hexagonal SnS (#194) was studied in RPA@r²SCAN (remark: doubtful: it includes the strain energy of another functional's geometry), where its energy difference ΔE with respect to the Imm2 phase equals 97.63 meV atom⁻¹.

Within DFT-LDA, YAgAl (P-62m) (remark: doubtful: it includes the strain energy of another functional's geometry) is found to have an energy difference ΔE with respect to the Imm2 phase of 7.94 meV atom⁻¹.